Calculated properties

- Mg5CdTe2SSe3 (space group Pmm2): vdW-DF2 (remark: doubtful: the cell and its end members may not have kept one structure) mixing enthalpy with respect to Pmm2 Mg$_5$CdS$_3$Se$_3$ and Pmm2 Mg$_5$CdTe$_3$Se$_3$ 16.10 meV/atom